Computed values

Q: What does r2SCAN molecular dynamics give for the recoil ejection of Hf from the surface of hydroxylated monoclinic HfO₂(1̄11) (2.3 terminal and 2.3 bridging OH per nm²) with OH replaced by F at 3.1 per nm² (kick along the outward normal to the Hf atom, which has 6 Hf-O and 1 Hf-F bonds to the surface and lies 2.01 Å below the highest atom, 1.31 nm² cell at 0 K, one trajectory after a recoil of 24.01 eV)?
A: The angle between the HfFO(OH) velocity and the surface normal at the moment of escape is 37 °, the E_trans,∥(HfFO(OH)) on clearing the surface is 0.98 eV, the kinetic energy of HfFO(OH) in its center-of-mass frame as it clears the surface is 2.22 eV, the E_kin of the slab at the instant the ejected HfFO(OH) clears the surface is 3.95 eV and the Δr_max of the slab atoms as the ejected HfFO(OH) comes clear is 0.67 angstrom.